First-principles data

## Fr<sub>6</sub>H<sub>5</sub>I (C2/m)
r²SCAN+rVV10 results
calculated band gap: 2.97 eV

## Sr2AuF6 (Cmce)
r²SCAN shifted to the HSE06 gap results
onset of direct absorption at 1 per μm: 5.92 eV
calculated onset above band gap: 2.85 eV
onset of direct absorption at 10 per μm: 6.12 eV
direct absorption at 589 nm: 0.00 per μm
efficiency of an ideal solar cell 0.5 μm thick by direct absorption: 0.1 %

## C<sub>12</sub>H<sub>16</sub>N<sub>6</sub>O<sub>10</sub> (P-1)
r²SCAN+rVV10 results
electron density of states mass: 5.5 m_e
effective density of conduction states at 300 K: 3.3e+20 per cm³
distance to the next conduction band: 0.06 eV
hole mass: 7.5 m_e
hole density of states mass: 9.9 m_e
effective density of valence states at 300 K: 7.8e+20 per cm³

## AgP<sub>3</sub>O<sub>8</sub> (C2/m)
DFT-r2SCAN results
electron density of states mass: 0.56 m_e
effective density of conduction states at 300 K: 1.1e+19 per cm³
distance to the next conduction band: 1.85 eV
hole mass: 12 m_e
hole density of states mass: 17 m_e
effective density of valence states at 300 K: 1.7e+21 per cm³

## NaCaAlH6 (F-43m)
DFT-r2SCAN results
highest NQR line (H): 0.027 MHz

## Y<sub>3</sub>Rh<sub>8</sub>Sb<sub>4</sub> (Fm-3m)
DFT-r2SCAN results
shear modulus: 41.9 GPa
Young's modulus: 116 GPa
Poisson ratio: 0.38
density: 9.70 g/cm³
hydrostatic bulk modulus: 159 GPa
universal anisotropy index: 0.76

## Li<sub>4</sub>Fe<sub>2</sub>Cr<sub>3</sub>Ti<sub>3</sub>O<sub>16</sub> (P1)
r²SCAN+U results
electrons per atom (filled shells, Fe 3d): 5.6
band centre from the valence band top (filled shells, Fe 3d): -6.27 eV
electrons per atom (filled shells, Cr 3d): 4.0
band centre from the valence band top (filled shells, Cr 3d): -2.56 eV
electrons per atom (filled shells, Ti 3d): 1.9
band centre from the valence band top (filled shells, Ti 3d): -4.16 eV

## Na<sub>3</sub>Pa<sub>2</sub>PuTe<sub>6</sub> (C2/m)
r²SCAN+rVV10 results
largest spin moment within a sphere: 5.28 μB

## dolomite-type BaTi(BO<sub>3</sub>)<sub>2</sub> (R-3)
DFT-r2SCAN results
energy above hull: 0.0 meV/atom
cohesive energy: 6.67 eV/atom
density: 4.18 g/cm³

## KFeCr<sub>2</sub>O<sub>8</sub> (P-3)
r²SCAN+U shifted to the HSE06 gap results
refractive index at 589 nm (across c): 2.25
refractive index at 589 nm (along c): 2.24

## Zn(NH3)2Cl (C2/c)
r²SCAN+rVV10 results
colour CIELAB (L*): 27
colour CIELAB (a*): 2
colour CIELAB (b*): -1
colour CIELAB (C*): 2

## BaPt<sub>4</sub>In<sub>6</sub> (P-6m2)
DFT-r2SCAN results
electrons per atom (filled shells, Ba 5p): 5.9
band centre from the Fermi level (filled shells, Ba 5p): -13.58 eV
electrons per atom (filled shells, Pt 5d): 9.1
band centre from the Fermi level (filled shells, Pt 5d): -3.30 eV
electrons per atom (filled shells, In 5s): 1.1
band centre from the Fermi level (filled shells, In 5s): -5.81 eV

## calcium magnesium nickel fluoride CaMgNiF6 (No. 163)
r²SCAN+U results
hole mass (in the ab plane): 39 m_e

## Mn<sub>3</sub>Ni<sub>4</sub>Ga (I4/mmm)
DFT-r2SCAN results
interband ε2 (3 eV): 11
interband ε2 (5 eV): 7.2

## SrPdSn<sub>2</sub> (R-3m)
DFT-r2SCAN results
resistivity times mean free path along worst axis: 32.8 ×10⁻¹⁶ Ω m²

## TiNbGa (P6<sub>3</sub>/mmc)
DFT-r2SCAN results
interband ε2 (0.5 eV): 68
interband ε2 (0.75 eV): 38
interband ε2 (1 eV): 35
interband ε2 (1.25 eV): 35
interband ε2 (1.5 eV): 26
interband ε2 (2 eV): 31